Simulation summary

When the initial uptake of Mo(C6H6)2 after the inhibitor acetic acid (100 Pa; a full layer wherever it stays) on pristine Mo(110) compared with an amorphous Si<sub>3</sub>N<sub>4</sub> surface carrying 4.3 NH<sub>2</sub> and 4.3 NH groups per nm² (precursor pressure of 10 Pa) is calculated with transition-state theory on r²SCAN+rVV10 (no better than guessing on published processes) (remark: this method missed its lab check on sticking probabilities; first steps on ideal surfaces, not a film's selectivity; one patch of a glass that a learned potential made; the limits are for a further step that takes 1 s or no time; the slab has a lower form; this approach missed its lab check on selectivity; uptake on Si3N4 is rough), the lower limit of log10 of the uptake rate on Mo(110) over that on Si3N4 (150 °C) is -11.2 and the upper limit of log10 of the uptake rate on Mo(110) over that on Si3N4 (150 °C) is 16.0.